Calculated properties

We ran r²SCAN on K3AgAu2As2 (C2/m) and found that its harmonic mean of the directional hole effective masses is 0.421 m_0, its G_VRH is 11.05 GPa, its polycrystalline Young's modulus (Hill) is 29.09 GPa, its alloy formation enthalpy from the R-3m parent compounds K3Au3As2 and K3Ag3As2 is -8.911 meV atom⁻¹, its ν_VRH is 0.316 and its longitudinal wave velocity of the polycrystalline aggregate is 2.667 km s⁻¹. We ran N12 on a sheet of PbCdBr2I2 (C2/m) (2 layers) (remark: doubtful) and found that its harmonic mean of the directional hole effective masses is 0.769 m_0. We ran OFR2 on BeZn3SeS3 (R3m) and found that its harmonic mean of the directional hole effective masses is 0.463 m_0 and its alloy formation enthalpy from the P-43m parent compounds BeZn3Se4 and BeZn3S4 is 7.449 meV atom⁻¹. When V4Co4SiGe3 (P-43m) is calculated with WC (remark: doubtful), the harmonic mean of the directional hole effective masses is 1.401 m_0. We ran r²SCAN on CdZn2O3 (#36) and found that its harmonic mean of the directional hole effective masses is 0.416 m_0. When CdHg3Mg4S2Se6 (Cm) is calculated with r²SCAN, the harmonic mean of the directional hole effective masses is 0.273 m_0 and the alloy formation enthalpy from the P3m1 parent compounds Cd2Mg2SSe3 and Hg2Mg2SSe3 is -2.847 meV atom⁻¹. We ran r²SCAN on In4As3PS8Se8 (C2) and found that its harmonic mean of the directional hole effective masses is 0.822 m_0 and its alloy formation enthalpy from the C2 parent compounds InPS2Se2 and InAsS2Se2 is 0.386 meV atom⁻¹. We ran r²SCAN on Pb4SnSeTe4 (R-3m) and found that its harmonic mean of the directional hole effective masses is 0.136 m_0.